[HSE06] wurtzite aluminum nitride (P6_3mc), pair made of Al-site Ge and Al-site Zr, charge +1, spin 1/2, about Cs symmetry, nucleus: Al with 4 N at 1.87 to 1.92 Å, 2.94 Å from the atom with the most spin, mean of 2 alike (remark: this charge is never the stable one; the isotropic part lacks core polarization): ²⁷Al isotropic hyperfine coupling constant = 7.37 MHz, b(²⁷Al) = (A∥ − A_iso)/2 = -0.49 MHz